Calculated properties

BN (space group F-43m, #216), interstitial B, net spin 1 μB at charge +2 and 0 μB at charge +1 | HISS + one-dimensional multiphonon theory with HSE06 coupling (remark: one charge is never the lowest (negative U); one vibration describes it poorly; such values missed their lab check badly, and real capture can be far faster) | σ_p(T = 300 K) for direct multiphonon capture of a hole at a defect of charge +1: 1.1e-17 cm²
anatase (TiO2), Ti monovacancy, net spin 1 μB at charge -3 and 0 μB at charge -4 | DD-r2SCAN + one-dimensional multiphonon theory with HSE06 coupling (remark: one charge is never the lowest (negative U); such values missed their lab check badly, and real capture can be far faster) | direct MPE electron capture cross section at 300 K (initial charge -3): 1e-20 cm²
bixbyite In2O3 (space group Ia-3, #206), O monovacancy complexed with a N-on-O substitution, net spin 1 μB at charge +2 and 0 μB at charge +1, in a metastable form at charge +1 | r2SCAN + one-dimensional multiphonon theory with HSE06 coupling (remark: one charge is never the lowest (negative U); depends on where the coupling is taken; such values missed their lab check badly, and real capture can be far faster) | direct MPE electron capture cross section at 300 K (initial charge +2): 4e-14 cm²
zinc-blende InP, Tc-on-In substitution, net spin 1 μB at charge +1 and 0 μB at charge 0 | r2SCAN + one-dimensional multiphonon theory with HSE06 coupling (remark: other routes probably dominate; depends on where the coupling is taken; such values missed their lab check badly, and real capture can be far faster) | σ_p(T = 300 K) for direct multiphonon capture of a hole at a defect of charge 0: 4.2e-19 cm²
alpha-quartz GeO2, Ge monovacancy, net spin 1 μB at charge -3 and 0 μB at charge -4 | r2SCAN + one-dimensional multiphonon theory with HSE06 coupling (remark: one charge is never the lowest (negative U); an unsure charge correction; one vibration describes it poorly; from an extrapolated curve; other routes probably dominate; such values missed their lab check badly, and real capture can be far faster) | σ_p(T = 300 K) for direct multiphonon capture of a hole at a defect of charge -4: 2.5e-20 cm²
zinc-blende AlAs (space group F-43m, #216), vanadium-on-Al substitution, net spin 2 μB at charge 0 and 3 μB at charge -1 | DD-r2SCAN + one-dimensional multiphonon theory with HSE06 coupling (remark: from an extrapolated curve; such values missed their lab check badly, and real capture can be far faster) | direct MPE electron capture cross section at 300 K (initial charge 0): 4e-17 cm²
diamond cubic Si, C at an interstitial site complexed with a substitutional Sb atom, net spin 1 μB at charge 0 and 0 μB at charge -1 | HSE06 + one-dimensional multiphonon theory (remark: such values missed their lab check badly, and real capture can be far faster) | direct MPE electron capture cross section at 300 K (initial charge 0): 1.9e-14 cm² | direct MPE electron capture cross section at 150 K (initial charge 0): 2.1e-14 cm² | direct MPE electron capture cross section at 450 K (initial charge 0): 1.6e-14 cm² | electron capture coefficient C_n at 300 K by direct multiphonon capture, initial charge state 0: 4e-07 cm³/s | apparent activation energy for thermally activated electron capture, from σ_n(T) near 300 K, capture at charge 0: -0.01 eV
ZnGaInO4 (space group P2/m, #10), In monovacancy complexed with antisite Ga on the Zn sublattice, with its cations ordered, on the In site with 6 O neighbours at a mean 2.19 Å, net spin 2 μB at charge +2 and 1 μB at charge +1 | HSE06 + one-dimensional multiphonon theory (remark: the same atoms are lower as another defect; from an extrapolated curve; such values missed their lab check badly, and real capture can be far faster) | σ_p(T = 300 K) for direct multiphonon capture of a hole at a defect of charge +1: 6.9e-19 cm² | σ_p(T = 150 K) for direct multiphonon capture of a hole at a defect of charge +1: 4.4e-20 cm² | σ_p(T = 450 K) for direct multiphonon capture of a hole at a defect of charge +1: 2.5e-18 cm² | C_p (300 K, direct multiphonon capture, defect charge q = +1 before capture): 5.6e-12 cm³/s | thermal activation energy of σ_p near 300 K, hole capture by the defect in charge state +1: 0.09 eV
β-Si3N4, N monovacancy complexed with a B-on-Si substitution, on the N site with 3 Si neighbours at a mean 1.73 Å, net spin 0 μB at charge +2 and 1 μB at charge +1 | HSE06 + one-dimensional multiphonon theory (remark: one charge is never the lowest (negative U); such values missed their lab check badly, and real capture can be far faster) | σ_p(T = 300 K) for direct multiphonon capture of a hole at a defect of charge +1: 1.3e-20 cm² | σ_p(T = 150 K) for direct multiphonon capture of a hole at a defect of charge +1: 9.2e-22 cm² | σ_p(T = 450 K) for direct multiphonon capture of a hole at a defect of charge +1: 4.2e-20 cm² | C_p (300 K, direct multiphonon capture, defect charge q = +1 before capture): 1.5e-13 cm³/s | thermal activation energy of σ_p near 300 K, hole capture by the defect in charge state +1: 0.08 eV
HfO2 (space group Pca21), C on O's site, on the O site with 4 Hf neighbours at a mean 2.18 Å, net spin 0 μB at charge +2 and 1 μB at charge +1, in a metastable form at charge +2 | HISS + one-dimensional multiphonon theory with HSE06 coupling (remark: such values missed their lab check badly, and real capture can be far faster) | σ_p(T = 300 K) for direct multiphonon capture of a hole at a defect of charge +1: 1.5e-23 cm²
HfZrO4 (space group Pc), Al on Hf's site, net spin 2 μB at charge +1 and 1 μB at charge 0 | HSE06 + one-dimensional multiphonon theory (remark: the same atoms are lower as another defect; the host also self-traps holes; from an extrapolated curve; such values missed their lab check badly, and real capture can be far faster) | σ_p(T = 300 K) for direct multiphonon capture of a hole at a defect of charge 0: 2.9e-16 cm² | σ_p(T = 150 K) for direct multiphonon capture of a hole at a defect of charge 0: 1.2e-16 cm² | σ_p(T = 450 K) for direct multiphonon capture of a hole at a defect of charge 0: 4.8e-16 cm² | C_p (300 K, direct multiphonon capture, defect charge q = 0 before capture): 2.2e-09 cm³/s | thermal activation energy of σ_p near 300 K, hole capture by the defect in charge state 0: 0.03 eV
alpha-Al2O3 (space group R-3c), Sn on Al's site, net spin 0 μB at charge +1 and 1 μB at charge 0 | r2SCAN + one-dimensional multiphonon theory with HSE06 coupling (remark: one charge is never the lowest (negative U); from an extrapolated curve; near or past the s-wave limit, so it only shows fast capture; such values missed their lab check badly, and real capture can be far faster) | direct MPE electron capture cross section at 300 K (initial charge +1): 1.2e-12 cm²